DFT results

Q: What does r2SCAN meta-GGA give for MgHfRhCu (F-43m)?
A: The average Bader volume of Mg is 5.4 Å³, the average Bader volume of Hf is 14.1 Å³, the average Bader volume of Rh is 25.8 Å³ and the average Bader volume of Cu is 18.5 Å³.

Q: What does r2SCAN+rVV10 shifted to the HSE06 gap give for C16H28MnN10O10 (P-1)?
A: The photon energy hν at the 1 per micron onset of direct absorption is 5.40 eV, the calculated offset of the absorption onset above the band gap is 1.12 eV, the photon energy hν at the 10 per micron onset of direct absorption is 6.65 eV, the optical absorption coefficient for vertical transitions at a wavelength of 589 nm is 0.00 per μm and the η_max of an ideal 0.5 μm thick solar cell (direct transitions only) is 0.0 %.

Q: What does r2SCAN shifted to the HSE06 gap give for LaRhF6 (R-3)?
A: The long-wavelength index of refraction is 1.60, the high-frequency relative permittivity is 2.55, the real refractive index (589 nm) is 1.61, the optical birefringence (λ → ∞) is 0.021, the birefringence Δn at 589 nm is 0.022 and the Abbe number Vd is 54.

Task: estimate the HSE06 hybrid DFT result for CsSrPdF₆ (Imma).
Answer: calculated smallest valence-to-conduction band separation at the same k-point 3.25 eV